r2SCAN+rVV10 run on amorphous SiO2 with 4.1×10¹⁴ OH/cm², reaction O-H* + CCTBA → O-Co2(CO)6(C6H10·H)* (CCTBA = dicobalt hexacarbonyl tert-butylacetylene), cell footprint 1.45 nm² (remark: one patch of a glass that a learned potential made; the reference surface relaxed to a lower form; the slab has a lower form) finished: d_TS(H–C) of the bond formed in the reaction = 1.13 Å, d_TS(Co–O) of the bond formed in the reaction = 2.93 Å, O–H separation at the saddle point for the bond that breaks = 1.90 Å, lower limit of the transition-state imaginary frequency = 76 1/cm
r2SCAN+rVV10 run on Si(100)-(2×1), with one H on each dimer atom, carrying the product of Si-H* + RuCpEt(CO)2 → Si-RuEt(CO)2* + CpH, reaction RuEt(CO)2* + H2 → RuH(CO)2* + C2H6 (with further changes of bonds), cell footprint 1.18 nm² finished: d_TS(H–C) of the bond formed in the reaction = 1.59 Å, d_TS(Ru–H) of the bond formed in the reaction = 1.72 Å, H-H distance at the transition state, for a bond that the reaction breaks = 1.01 Å, Ru–C separation at the saddle point for the bond that breaks = 2.32 Å, lower limit of the transition-state imaginary frequency = 827 1/cm, zero-point energy correction to the transition-state energy relative to the separated reactants = 0.13 eV
r2SCAN+rVV10 run on germanium (100)-(2×1) surface, dimer dangling bonds each saturated by one H, reaction Ge-H* + InMe3 → Ge-InMe2* + CH4 (ligand exchange on a hydrogen-ended surface), cell cross-section 1.28 nm² parallel to the surface finished: d(H–C) at the TS (bond formed) = 1.62 Å, d(In–Ge) at the TS (bond formed) = 3.01 Å, transition-state interatomic distance of the Ge–H bond broken in the reaction = 1.83 Å, transition-state interatomic distance of the In–C bond broken in the reaction = 2.38 Å, lower bound on the TS imaginary frequency = 1046 1/cm
r2SCAN+rVV10 run on hydroxylated α-Al2O3(0001), with 15.3 bridging OH per nm², reaction O-H* + Hf(MeCp)2Me(OMe) → O-Hf(MeCp)2(OMe)* + CH4 (first ligand exchange), 1.37 nm² cell finished: d(H–C) at the TS (bond formed) = 1.45 Å, d(Hf–O) at the TS (bond formed) = 2.14 Å, transition-state interatomic distance of the O–H bond broken in the reaction = 1.25 Å, transition-state interatomic distance of the Hf–C bond broken in the reaction = 2.61 Å, lower bound on the TS imaginary frequency = 1368 1/cm
r2SCAN+rVV10 run on hydroxylated m-ZrO2(-111), bridging OH coverage 4.5 nm⁻², reaction O-H* + Ru(chd)(CO)3 → O-Ru(CO)3(chd·H)* (Ru(chd)(CO)3 = tricarbonyl(1,3-cyclohexadiene)ruthenium), cell footprint 1.33 nm² finished: d_TS(H–C) of the bond formed in the reaction = 1.21 Å, d_TS(Ru–O) of the bond formed in the reaction = 2.96 Å, O–H separation at the saddle point for the bond that breaks = 1.68 Å, lower limit of the transition-state imaginary frequency = 120 1/cm
r2SCAN+rVV10 run on amorphous InGaZnO4 with 6.9 × 10¹⁴ OH groups/cm², reaction O-H* + SnMe4 → O-SnMe3* + CH4 (first ligand exchange), calculated in a cell of 1.16 square nanometers (remark: one patch of a glass that a learned potential made) finished: TS bond length of the new H-C bond = 1.27 Å, TS bond length of the new Sn-O bond = 2.85 Å, saddle-point distance R(O···H) of the bond broken in the reaction = 1.41 Å, saddle-point distance R(Sn···C) of the bond broken in the reaction = 2.39 Å, TS imaginary frequency (lower bound) = 742 1/cm
r2SCAN+rVV10 run on clean (0001) surface of ruthenium, reaction C7H5O* + H2O → benzaldehyde + OH* at a full inhibitor layer of benzaldehyde (bound by benzaldehyde → C7H5O* + ½ H2; 2.5 per nm²), cell footprint 1.57 nm² finished: d_TS(H–C) of the bond formed in the reaction = 1.36 Å, O–H separation at the saddle point for the bond that breaks = 1.33 Å, lower limit of the transition-state imaginary frequency = 1470 1/cm
r2SCAN+rVV10 run on amorphous HfO2 with 6.7 OH per nm², reaction O-H* + Ru(EtCp)2 → O-Ru(EtCp)* + EtCpH (Ru(EtCp)2 = bis(ethylcyclopentadienyl)ruthenium), 1.19 nm² cell (remark: one patch of a glass that a learned potential made) finished: d_TS(H–C) of the bond formed in the reaction = 1.14 Å, d_TS(Ru–O) of the bond formed in the reaction = 2.99 Å, O–H separation at the saddle point for the bond that breaks = 1.80 Å, Ru-C interatomic distance at the TS geometry (min. of 5 bonds broken in the reaction) = 2.16 Å, longest ruthenium–carbon distance in the transition state among the 5 such bonds broken in the reaction = 2.43 Å, lower limit of the transition-state imaginary frequency = 250 1/cm
r2SCAN+rVV10 run on amorphous Si3N4 film surface with NH2 and NH site densities of 4.3 and 4.3 nm⁻², respectively, reaction N-H* + IiPr → N* and (IiPr·H)* (IiPr = 1,3-diisopropylimidazol-2-ylidene), cell footprint 2.33 nm² (remark: one patch of a glass that a learned potential made; the slab has a lower form) finished: d_TS(H–C) of the bond formed in the reaction = 1.35 Å, N–H separation at the saddle point for the bond that breaks = 1.39 Å, lower limit of the transition-state imaginary frequency = 1122 1/cm, zero-point energy correction to the transition-state energy relative to the separated reactants = -0.05 eV
r2SCAN+rVV10 run on model native oxide of Cu: Cu2O(100), bridging OH coverage 5.6 per nm², reaction O-H* + RuCpEt(CO)2 → O-Ru(C5H5)(CO)2* + C2H6 (RuCpEt(CO)2 = dicarbonyl(cyclopentadienyl)(ethyl)ruthenium), cell footprint 1.43 nm² finished: d_TS(H–C) of the bond formed in the reaction = 1.17 Å, d_TS(Ru–O) of the bond formed in the reaction = 3.14 Å, O–H separation at the saddle point for the bond that breaks = 1.79 Å, Ru–C separation at the saddle point for the bond that breaks = 2.58 Å, lower limit of the transition-state imaginary frequency = 48 1/cm